We ran optB88-vdW on the (010) surface plane of monoclinic GaZnFe$_{4}$ (C2/m) (slab thickness = 6.0 Å) (remark: doubtful: it includes the strain energy of another functional's geometry) and found that its surface energy σ is 2.36 J/m². When the (100) surface plane of tetragonal OsCeSi$_{3}$ (I4mm) (slab thickness = 12.5 Å) is calculated with PET-OMat-S (machine-learned potential), the surface energy σ is 1.41 J/m². When the (100) surface plane of orthorhombic IrSr$_{2}$O$_{3}$ (Immm) (slab thickness = 7.3 Å) is calculated with BEEF-vdW (remark: doubtful: it includes the strain energy of another functional's geometry), the surface energy σ is 1.16 J/m². When the (100) surface plane of tetragonal PdLa$_{2}$O$_{2}$ (I4/mmm) (slab thickness = 3.9 Å) is calculated with r2SCAN+D3(BJ)-ATM, the surface energy σ is 0.88 J/m². When the (110) surface of TiPt (P4/mmm) (17.7 Å film) is calculated with r2SCAN+SOC (remark: doubtful: it includes the strain energy of another functional's geometry), the surface energy σ is 2.29 J/m². We ran hybrid DFT (HSE06) on the (100) surface plane of orthorhombic AuRuNb (Cmcm) (slab thickness = 6.1 Å) (remark: doubtful: it includes the strain energy of another functional's geometry) and found that its surface energy σ is 2.21 J/m². When the (001) surface plane of orthorhombic MoTa$_{3}$ (Imma) (slab thickness = 9.2 Å) is calculated with hybrid DFT (HSE06) (remark: doubtful: it includes the strain energy of another functional's geometry), the surface energy σ is 2.70 J/m². We ran hybrid DFT (HSE06) on the (100) surface of Ir2Pt (I4/mmm) (6.8 Å film) (remark: doubtful: it includes the strain energy of another functional's geometry) and found that its surface energy σ is 2.81 J/m². We ran DFT-PBEsol on the (10-10) surface of Sr2Cu3Al6 (P-62m) (20.1 Å film) and found that its surface energy σ is 0.94 J/m². When the (10-10) surface plane of hexagonal GaVO$_{3}$ (P6$_{3}$/mmc) (slab thickness = 5.5 Å) is calculated with SevenNet-0 (machine-learned potential), the surface energy σ is 0.87 J/m². We ran r2SCAN+rVV10 on the (110) surface plane of monoclinic SnTa$_{2}$O$_{6}$ (C2/m) (slab thickness = 14.1 Å) (remark: doubtful: it includes the strain energy of another functional's geometry) and found that its surface energy σ is 0.67 J/m². When the (010) surface plane of orthorhombic Zn$_{3}$S$_{2}$Te (Imm2) (slab thickness = 11.9 Å) is calculated with DFT-PBEsol, the surface energy σ is 0.52 J/m². When the (001) surface plane of orthorhombic Ru$_{6}$ZrSc$_{5}$ (Immm) (slab thickness = 6.7 Å) is calculated with DFT (r2SCAN), the surface energy σ is 2.14 J/m². When the (001) surface plane of orthorhombic ScSi (Pnma) (slab thickness = 7.9 Å) is calculated with WC (remark: doubtful: it includes the strain energy of another functional's geometry), the surface energy σ is 1.94 J/m². When the (100) surface plane of monoclinic HgC$_{4}$N$_{2}$H$_{4}$Br$_{2}$ (C2/m) (slab thickness = 6.0 Å) is calculated with SevenNet-0 (machine-learned potential), the surface energy σ is 0.04 J/m². We ran MACE-MPA-0 (machine-learned potential) on the (100) surface plane of tetragonal RuMnLaP$_{2}$ (I-4m2) (slab thickness = 10.0 Å) and found that its surface energy σ is 1.43 J/m². We ran MACE-MPA-0 (machine-learned potential) on the (11-20) surface plane of trigonal CrCdTlCl$_{6}$ (P312) (slab thickness = 13.0 Å) and found that its surface energy σ is 0.15 J/m². We ran DFT-PBEsol on the (010) surface of Cd6SSe5 (Cmmm) (16.8 Å film) and found that its surface energy σ is 0.28 J/m². When the (101) surface plane of tetragonal Rh$_{2}$BaB$_{2}$ (I4/mmm) (slab thickness = 3.7 Å) is calculated with HISS+SOC (remark: doubtful: it includes the strain energy of another functional's geometry), the surface energy σ is 1.47 J/m². When the (100) surface of LaOsGe3 (I4mm) (4.4 Å film) is calculated with PET-OMat-S (machine-learned potential), the surface energy σ is 1.05 J/m². When the (100) surface plane of tetragonal ScSmSi (I4/mmm) (slab thickness = 4.2 Å) is calculated with DFT (r2SCAN), the surface energy σ is 1.01 J/m². When the (100) surface plane of monoclinic ZrHf$_{4}$C$_{2}$N$_{3}$ (C2/m) (slab thickness = 4.7 Å) is calculated with DFT (r2SCAN), the surface energy σ is 3.07 J/m². We ran hybrid DFT (HSE06) on the (110) surface plane of monoclinic PbO$_{2}$ (C2/m) (slab thickness = 8.8 Å) (remark: doubtful: it includes the strain energy of another functional's geometry) and found that its surface energy σ is 1.04 J/m². When the (101) surface plane of tetragonal Al$_{4}$Ir$_{5}$W (P4/mmm) (slab thickness = 11.4 Å) is calculated with r2SCAN+D3(BJ)+SOC (remark: doubtful: it includes the strain energy of another functional's geometry), the surface energy σ is 3.40 J/m². When the (110) surface of Mg3La4Ge (P4/mmm) (5.6 Å film) is calculated with r2SCAN+SOC (remark: doubtful: it includes the strain energy of another functional's geometry), the surface energy σ is 0.83 J/m². When the (10-10) surface plane of hexagonal TiPo (P6$_{3}$/mmc) (slab thickness = 9.7 Å) is calculated with hybrid DFT (HSE06) (remark: doubtful: it includes the strain energy of another functional's geometry), the surface energy σ is 0.37 J/m². We ran DFT-PBEsol on the (11-20) surface plane of rhombohedral Hf$_{2}$MgC (R3m) (slab thickness = 6.5 Å) and found that its surface energy σ is 2.09 J/m². We ran hybrid DFT (HSE06) on the (10-11) surface plane of rhombohedral Mo$_{3}$Ti$_{4}$ (R-3m) (slab thickness = 11.3 Å) (remark: doubtful: it includes the strain energy of another functional's geometry) and found that its surface energy σ is 2.38 J/m². When the (11-20) surface of In3GaPSb3 (R3m) (4.4 Å film) is calculated with DFT-PBEsol, the surface energy σ is 0.39 J/m². When the (110) surface plane of monoclinic Ga$_{4}$Ca$_{3}$Si$_{2}$ (C2/m) (slab thickness = 7.8 Å) is calculated with DFT (LDA) (remark: doubtful: it includes the strain energy of another functional's geometry), the surface energy σ is 1.19 J/m². We ran hybrid DFT (HSE06) on the (100) surface of Y5NiSe4 (I4/m) (8.9 Å film) (remark: doubtful: it includes the strain energy of another functional's geometry) and found that its surface energy σ is 1.01 J/m². When the (11-20) surface plane of hexagonal Rb$_{3}$OI (P6$_{3}$/mmc) (slab thickness = 15.4 Å) is calculated with MACE-MPA-0 (machine-learned potential), the surface energy σ is 0.10 J/m².